Calculated properties

Calculations on Ce4Sn3Si (Pm) with r2SCAN yield a per-atom electron population of the occupied Sn(5p) states of 2.7, an occupied Sn 5p band center relative to the Fermi level of -2.17 eV, a per-atom electron population of the occupied Si(3p) states of 2.8 and an occupied Si 3p band center relative to the Fermi level of -2.23 eV.